rhombohedral Ba₂MgAu₆Si (barium magnesium gold silicide) (space group R3̄m, No. 166) was studied in GGA-PBEsol, where its cell volume per atom equals 23.8 Å³/atom.
Within r2SCAN+rVV10, Pd2TeSeO6 (space group Cm) is found to have a cell volume per atom of 14.4 Å³/atom.